spin-polarised G0W0@HSE06 (with r2SCAN+U's spin-orbit coupling added) gives rhombohedral Cd4 Ni1 O5 (space group R-3m) (start: HSE06) a HSE06+G0W0 band gap with spin-orbit coupling of 1.60 eV, a CBM spin splitting (G0W0+SOC, HSE06 starting point) of 0.00 eV and an energy of the lowest unoccupied d state above the CBM (G0W0 on HSE06, with SOC) of 3.15 eV. spin-polarised G0W0@HSE06 (with r2SCAN+U's spin-orbit coupling added) predicts that MgFeVO4 (space group Imma) (start: HSE06) has a HSE06+G0W0 band gap with spin-orbit coupling of 2.44 eV, a CBM spin splitting (G0W0+SOC, HSE06 starting point) of 1.20 eV and an energy of the lowest unoccupied d state above the CBM (G0W0 on HSE06, with SOC) of 0.00 eV. spin-polarised G0W0@HSE06 (with r2SCAN+U's spin-orbit coupling added) gives orthorhombic In1 Mo1 O4 Zn1 (space group Imma) (start: HSE06) a HSE06+G0W0 band gap with spin-orbit coupling of 2.23 eV, a CBM spin splitting (G0W0+SOC, HSE06 starting point) of 0.00 eV and an energy of the lowest unoccupied d state above the CBM (G0W0 on HSE06, with SOC) of 1.70 eV. spin-polarised G0W0@HSE06 (with r2SCAN+U's spin-orbit coupling added) predicts that rhombohedral Al1 Ge1 Ni4 O8 (space group R3m) (start: HSE06) has a HSE06+G0W0 band gap with spin-orbit coupling of 2.49 eV, a CBM spin splitting (G0W0+SOC, HSE06 starting point) of 1.46 eV and an energy of the lowest unoccupied d state above the CBM (G0W0 on HSE06, with SOC) of 0.00 eV. spin-polarised G0W0@HSE06 (with r2SCAN+U's spin-orbit coupling added) predicts that Cu2MgO4 (space group Fd-3m) (start: HSE06) has a HSE06+G0W0 band gap with spin-orbit coupling of 2.59 eV, a CBM spin splitting (G0W0+SOC, HSE06 starting point) of 3.30 eV and an energy of the lowest unoccupied d state above the CBM (G0W0 on HSE06, with SOC) of 0.00 eV. spin-polarised G0W0@HSE06 (with r2SCAN+U's spin-orbit coupling added) predicts that rhombohedral Fe1 O10 Sc1 Zn7 (space group R3m) (start: HSE06) has a HSE06+G0W0 band gap with spin-orbit coupling of 3.78 eV, a CBM spin splitting (G0W0+SOC, HSE06 starting point) of 0.00 eV and an energy of the lowest unoccupied d state above the CBM (G0W0 on HSE06, with SOC) of 0.42 eV. spin-polarised G0W0@HSE06 (with r2SCAN+U's spin-orbit coupling added) predicts that rhombohedral Hg1 Ni1 O6 Ti2 (space group R-3) (start: HSE06) has a HSE06+G0W0 band gap with spin-orbit coupling of 3.92 eV, a CBM spin splitting (G0W0+SOC, HSE06 starting point) of 0.00 eV and an energy of the lowest unoccupied d state above the CBM (G0W0 on HSE06, with SOC) of 0.26 eV. spin-polarised G0W0@HSE06 (with r2SCAN+U's spin-orbit coupling added) predicts that monoclinic Cu2 Mn1 O4 Sn1 (space group C2/m) (start: HSE06) has a HSE06+G0W0 band gap with spin-orbit coupling of 2.39 eV, a CBM spin splitting (G0W0+SOC, HSE06 starting point) of 0.00 eV and an energy of the lowest unoccupied d state above the CBM (G0W0 on HSE06, with SOC) of 2.68 eV.